Calculated properties

tetragonal HfMoS5 [I4mm]
functional: PBEsol
average DOS within approximately ±0.2 eV of the Fermi level: 0.536 states/eV per atom

half-Heusler LiInSn
functional: PBE
remark: doubtful
average DOS within approximately ±0.2 eV of the Fermi level: 0.062 states/eV per atom

rhombohedral ordered Hf0.5Zr0.5C [R-3m], strained +5.4% in shear between [0001] and [1-100]
functional: PBEsol
average DOS within approximately ±0.2 eV of the Fermi level: 0.142 states/eV per atom
E(ε) − E(0): 21.58 meV per atom
stress in shear: 10.12 GPa

WNbS3Se, two-dimensional structure, uniaxial ΔL/L0 = +0.75% along the in-plane direction orthogonal to a shortest lattice vector
functional: PBE
average DOS within approximately ±0.2 eV of the Fermi level: 0.513 states/eV per atom
E(ε) − E(0): 0.446 meV per atom
in-plane uniaxial stress (+ tensile, − compressive): 0.806 N/m

monoclinic CuZr [Cm], uniaxial strain ∥ [100]: +1.6%
functional: PBEsol
average DOS within approximately ±0.2 eV of the Fermi level: 0.988 states/eV per atom
E(ε) − E(0): 0.880 meV per atom
uniaxial stress σ (positive in tension): 1.093 GPa

tetragonal ZrCuSi2 [P4/nmm]
functional: LDA (VWN)
average DOS within approximately ±0.2 eV of the Fermi level: 0.412 states/eV per atom

cubic ordered Mo0.625W0.375 [Im-3m]
functional: BLYP
average DOS within approximately ±0.2 eV of the Fermi level: 0.573 states/eV per atom

Se [C2/m], at 1.5 GPa
functional: r2SCAN
remark: doubtful
average DOS within approximately ±0.2 eV of the Fermi level: 0.113 states/eV per atom

tetragonal ThCu2Ge2 [P4/nmm]
functional: PBEsol
average DOS within approximately ±0.2 eV of the Fermi level: 0.300 states/eV per atom
VRH shear modulus G: 54.09 GPa
VRH-averaged elastic modulus E: 142.3 GPa
elastic constant C11: 188.2 GPa
elastic constant C12: 81.88 GPa
elastic constant C13: 113.0 GPa

Fe5Pt3 [Im-3m]
functional: PBE
average DOS within approximately ±0.2 eV of the Fermi level: 1.314 states/eV per atom
spin polarization near the Fermi level: -77.56 %
largest single-site spin moment (m_max): 2.900 μ_B

fcc Cu
functional: revPBE
average DOS within approximately ±0.2 eV of the Fermi level: 0.311 states/eV per atom
mean magnitude of the group velocity on the Fermi surface: 10.80 10⁵ m/s

rhombohedral VTaCSi [R3m], uniaxial strain ∥ [0001]: +1%
functional: PBE
average DOS within approximately ±0.2 eV of the Fermi level: 0.909 states/eV per atom
mean magnitude of the group velocity on the Fermi surface: 3.432 10⁵ m/s
E(ε) − E(0): 0.651 meV per atom
uniaxial stress σ (positive in tension): 1.688 GPa

Mo4STe7, sheet
functional: PBEsol
average DOS within approximately ±0.2 eV of the Fermi level: 0.311 states/eV per atom

trigonal HfRu2N3 [P-3m1]
functional: SCAN
average DOS within approximately ±0.2 eV of the Fermi level: 0.570 states/eV per atom

orthorhombic ordered Si1.5Ge0.5Ta [F222]
functional: r2SCAN
average DOS within approximately ±0.2 eV of the Fermi level: 0.536 states/eV per atom

monoclinic Co2NiCu [Cm]
functional: r2SCAN
average DOS within approximately ±0.2 eV of the Fermi level: 0.809 states/eV per atom
mean magnitude of the group velocity on the Fermi surface: 3.063 10⁵ m/s
spin polarization near the Fermi level: -66.47 %
largest single-site spin moment (m_max): 1.877 μ_B

trigonal Ta2N [P-3m1], uniaxial strain ∥ [0001]: -2.4%
functional: PBEsol
average DOS within approximately ±0.2 eV of the Fermi level: 0.357 states/eV per atom
mean magnitude of the group velocity on the Fermi surface: 6.793 10⁵ m/s
E(ε) − E(0): 6.961 meV per atom
uniaxial stress σ (positive in tension): -7.396 GPa

orthorhombic AgCu2Sn [Amm2], +1.5% biaxial strain in (100), no Poisson relaxation
functional: PW91
average DOS within approximately ±0.2 eV of the Fermi level: 0.264 states/eV per atom

C15 CsBi2
functional: WC
remark: doubtful: the k-mesh, or the interpolation on it, may be too coarse
average DOS within approximately ±0.2 eV of the Fermi level: 0.741 states/eV per atom

Ge2HfNbO6 [P4/mmm]
functional: LDA
average DOS within approximately ±0.2 eV of the Fermi level: 0.360 states/eV per atom

rhombohedral Pt4Au3 [R3m], uniaxial strain ∥ [0001]: +3%
functional: PBE
average DOS within approximately ±0.2 eV of the Fermi level: 0.864 states/eV per atom

cubic SrRuO3 [Pm-3m]
functional: PBE
remark: not the ground state; doubtful
average DOS within approximately ±0.2 eV of the Fermi level: 0.408 states/eV per atom
spin polarization near the Fermi level: -9.09 %
largest single-site spin moment (m_max): 1.430 μ_B
experimental value: SrRuO3 (perovskite, Pnma): ordered moment = 1.4 μB (for Ru, neutron diffraction)

hexagonal Pt6GeSi2 [P-62m], +2% (0001) biaxial strain
functional: r2SCAN
average DOS within approximately ±0.2 eV of the Fermi level: 0.193 states/eV per atom

trigonal ScMn2Sb2 [P-3m1], +2.4% biaxial strain in (0001), no Poisson relaxation
functional: AM05
average DOS within approximately ±0.2 eV of the Fermi level: 0.809 states/eV per atom
largest single-site spin moment (m_max): 3.523 μ_B